{"formula": "PbZrO3", "sg": "Imma", "xc": "r²SCAN", "remark": "has imaginary modes", "largest imaginary phonon frequency [cm^-1]": -67, "phonon cut-off frequency ν_max [cm^-1]": 776}